DFT results

r2SCAN meta-GGA gives In-site Ti ($\mathrm{Ti_{In}}$) (site 1 of 3) in In7 Te10 (R32, No. 155) (substituted fraction x = 1/14) (remark: doubtful: the run may have ended in a false, metastable or unconverged electronic or spin state) a substitution energy of 0.8 eV.
DFT (PBEsol) gives Co1 Mn3 (P4/mmm, No. 123) (remark: doubtful) a length of lattice vector a of 2.788 Å, a length of lattice vector c of 5.668 Å, a ρ of 8.435 g/cm³, an average nearest-neighbor distance of 2.427 Å and a shortest interatomic distance of 2.426 Å.